We ran rVV10 on tetragonal PbSnF₄ and found that its average electron effective mass is 0.67 mₑ.

When trigonal YInGa₂O₆ in No. 164 (ε_biax = +1.5% in the (0001) plane) is calculated with LDA, the average electron effective mass is 0.29 mₑ.

When rhombohedral Ga₂SeS in No. 160 ([1-100]–[0001] shear strain: +2.25%) is calculated with PBE+D3(BJ), the average electron effective mass is 0.15 mₑ.

We ran PBEsol on trigonal CdZnS₂ in No. 156 (+2% [0001] uniaxial strain) and found that its average electron effective mass is 0.14 mₑ.

We ran r²SCAN on a 2D slab of Zr₃SnS₈ and found that its average electron effective mass is 0.18 mₑ.

We ran LDA on orthorhombic InBN₂ in No. 51 and found that its average electron effective mass is 0.21 mₑ.

We ran PBEsol on YSc2InN4 in I4/mmm (+6.75% shear strain between [110] and [001]) and found that its average electron effective mass is 0.30 mₑ.

We ran PBE on orthorhombic LiC in No. 71 (ε_biax = -2% in the (001) plane) and found that its average electron effective mass is 0.59 mₑ.

We ran r²SCAN on tetragonal Sr₂ZrSnO₆ in No. 87 (under biaxial strain of +1.5% in the (001) plane, other dimensions fixed) and found that its average electron effective mass is 0.51 mₑ.

When orthorhombic MnAl₂Te₄ in No. 42 (ε_biax = -0.8% in the (001) plane) is calculated with PBE, the average electron effective mass is 0.61 mₑ.

We ran LDA on tetragonal NaBrF in No. 139 (at a pressure of 1.5 GPa) and found that its average electron effective mass is 0.57 mₑ.

We ran r²SCAN on HfGeSiO6 in P2 and found that its average electron effective mass is 0.61 mₑ.

When rhombohedral AlBNAs in No. 160 is calculated with LDA (remark: doubtful: the gap is so narrow that the bands may be inverted), the average electron effective mass is 0.34 mₑ.

When Mg3ZnO4 in P3m1 is calculated with PBE+D4, the average electron effective mass is 0.31 mₑ.

When trigonal PbCdSe₂ in No. 156 is calculated with vdW-DF-cx, the average electron effective mass is 0.34 mₑ.

When bulk Janus 3R-MoSSe (-1% [11-20] uniaxial strain) is calculated with PBE+D3(BJ) (remark: doubtful), the average electron effective mass is 0.58 mₑ.